First-principles data

Formula, Symmetry, Functional, Result
MgPd9Bi2 intermetallic, "P4/mmm, No. 123", r2SCAN meta-GGA, resistivity times mean free path along worst axis 46.2 ×10⁻¹⁶ Ω m²
HfPt2Zn2 intermetallic, "Fddd, No. 70", r2SCAN meta-GGA, resistivity times mean free path along worst axis 62.7 ×10⁻¹⁶ Ω m²
Nb4FeSi, P4/mcc, r2SCAN meta-GGA, resistivity times mean free path along worst axis 29.7 ×10⁻¹⁶ Ω m²
Hf2GeSb, "R3m, No. 160", r2SCAN meta-GGA, resistivity times mean free path along worst axis 42.1 ×10⁻¹⁶ Ω m²
Y4PtInGe4, C2/m, r2SCAN meta-GGA, resistivity times mean free path along worst axis 41.8 ×10⁻¹⁶ Ω m²; spin polarisation of current 6 %
Ca2LaAu2 intermetallic, "Pmmn, No. 59", r2SCAN meta-GGA, resistivity times mean free path along worst axis 41.7 ×10⁻¹⁶ Ω m²
Cr3RuRh4, I4/mmm, r2SCAN meta-GGA, resistivity times mean free path along worst axis 16.8 ×10⁻¹⁶ Ω m²
Y2Cu3AgGe4 (yttrium copper silver germanide), "P-4m2, No. 115", r2SCAN meta-GGA, resistivity times mean free path along worst axis 18.6 ×10⁻¹⁶ Ω m²
Ba3Sr2Au3 intermetallic, "Cm, No. 8", r2SCAN meta-GGA, resistivity times mean free path along worst axis 89.7 ×10⁻¹⁶ Ω m²
TbMnB4 (terbium manganese boride), "Pbam, No. 55", r2SCAN meta-GGA, resistivity times mean free path along worst axis 56.1 ×10⁻¹⁶ Ω m²
In2Pd2HfScLi2, "P-4m2, No. 115", r2SCAN meta-GGA, resistivity times mean free path along worst axis 27.6 ×10⁻¹⁶ Ω m²
Hf3NiRh2Al3 intermetallic, "P-62m, No. 189", r2SCAN meta-GGA, resistivity times mean free path along worst axis 42.6 ×10⁻¹⁶ Ω m²
LaNiAuAl5 intermetallic, "Imm2, No. 44", r2SCAN meta-GGA, resistivity times mean free path along worst axis 19.6 ×10⁻¹⁶ Ω m²
PtAg5 intermetallic, "Cm, No. 8", r2SCAN meta-GGA, resistivity times mean free path along worst axis 12.8 ×10⁻¹⁶ Ω m²
Sc2Co7 intermetallic, "C2/m, No. 12", r2SCAN meta-GGA, resistivity times mean free path along worst axis 15.0 ×10⁻¹⁶ Ω m²; spin polarisation of current 69 %
RuI2Br, "Ama2, No. 40", r2SCAN+rVV10, resistivity times mean free path along worst axis 100 ×10⁻¹⁶ Ω m²; spin polarisation of current -100 %
BaCu2Sb2 (barium copper antimonide), "I4/mmm, No. 139", r2SCAN meta-GGA, resistivity times mean free path along worst axis 38.2 ×10⁻¹⁶ Ω m²
Ca5Rh2Ag intermetallic, "I4/mcm, No. 140", r2SCAN meta-GGA, resistivity times mean free path along worst axis 33.9 ×10⁻¹⁶ Ω m²
SrCu4Al4 intermetallic, "I4/m, No. 87", r2SCAN meta-GGA, resistivity times mean free path along worst axis 44.0 ×10⁻¹⁶ Ω m²
InSnBi2 intermetallic, "P4/mmm, No. 123", r2SCAN+rVV10, resistivity times mean free path along worst axis 9.01 ×10⁻¹⁶ Ω m²
Au2AgGeSe4, "I222, No. 23", r2SCAN+rVV10, resistivity times mean free path along worst axis 42.0 ×10⁻¹⁶ Ω m²
Zr6TiGa2, P-62m, r2SCAN meta-GGA, resistivity times mean free path along worst axis 19.4 ×10⁻¹⁶ Ω m²
La3CuO (lanthanum copper oxide), "Pnma, No. 62", r2SCAN meta-GGA, resistivity times mean free path along worst axis 37.5 ×10⁻¹⁶ Ω m²
Cr2NiIr2 intermetallic, "C2/m, No. 12", r2SCAN meta-GGA, resistivity times mean free path along worst axis 20.1 ×10⁻¹⁶ Ω m²
La3Zn9Al2 intermetallic, "Immm, No. 71", r2SCAN meta-GGA, resistivity times mean free path along worst axis 35.8 ×10⁻¹⁶ Ω m²
Ti6BiN (titanium bismuth nitride), "R-3m, No. 166", r2SCAN meta-GGA, resistivity times mean free path along worst axis 26.4 ×10⁻¹⁶ Ω m²
BaIrCu2 intermetallic, "R-3m, No. 166", r2SCAN meta-GGA, resistivity times mean free path along worst axis 57.3 ×10⁻¹⁶ Ω m²
NiCeAsO, "P4/nmm, No. 129", r2SCAN meta-GGA, resistivity times mean free path along worst axis 76.7 ×10⁻¹⁶ Ω m²
SnVTe4 (tin vanadium telluride), "C2/m, No. 12", r2SCAN+rVV10, resistivity times mean free path along worst axis 92.1 ×10⁻¹⁶ Ω m²
Ni3Cr2Ti(PO4)6, R3, r2SCAN+U, resistivity times mean free path along worst axis 401 ×10⁻¹⁶ Ω m²; spin polarisation of current 100 %
Ca2Ge2Bi, "P4/mbm, No. 127", r2SCAN+rVV10, resistivity times mean free path along worst axis 38.6 ×10⁻¹⁶ Ω m²
Cu2ZrSi (copper zirconium silicide), "Cmcm, No. 63", r2SCAN meta-GGA, resistivity times mean free path along worst axis 24.0 ×10⁻¹⁶ Ω m²